First-principles data

Crystal; Symmetry; Functional; Remark; Formation energy [eV per atom]
Sc2Al3Si2; C2/m; r²SCAN+SOC; doubtful: it includes the strain energy of another functional's geometry; -0.55